Simulation summary

Calculations on TaNbAs2 in Imm2 with DFT-r2SCAN yield a longest distance from As to its first shell of neighbours of 2.625 Å.
Calculations on Al₅As₃Se₃ in Pmm2 (pressurized to 2 GPa) with DFT-HSE06 yield a longest distance from As to its first shell of neighbours of 2.441 Å and a change in volume of -3.570 %.
Calculations on CdSnAsSb in Cc (-2% uniaxial strain along [001]) with DFT-r2SCAN yield a longest distance from As to its first shell of neighbours of 2.664 Å and a mean transverse strain of 0.575 %.
With DFT-r2SCAN, we obtain for La₄Pt₂Pd₂As₃P in C2 (under biaxial strain of -1% in the (001) plane) a longest distance from As to its first shell of neighbours of 2.528 Å and a strain normal to the (001) plane of 0.782 %.
With DFT-r2SCAN, we obtain for Zr₄Fe₂Pt₂SbAs₃ in C2 (under biaxial strain of -3% in the (100) plane) a longest distance from As to its first shell of neighbours of 3.170 Å and a strain normal to the (100) plane of 2.827 %.
With DFT-r2SCAN, we obtain for ordered NbAs₀.₅P₀.₅ in Cm (+3% [001] uniaxial strain) a longest distance from As to its first shell of neighbours of 2.643 Å and a mean transverse strain of -0.953 %.
Calculations on Sc4As2SbSe in P2/m (+2.4% biaxial strain in the (001) plane) with DFT-r2SCAN yield a longest distance from As to its first shell of neighbours of 2.788 Å and a strain normal to the (001) plane of -1.827 %.
Calculations on In₅GaAs₂Sb₄ in Cm (under biaxial strain of +1% in the (010) plane) with DFT-r2SCAN yield a longest distance from As to its first shell of neighbours of 2.721 Å and a strain normal to the (010) plane of -0.624 %.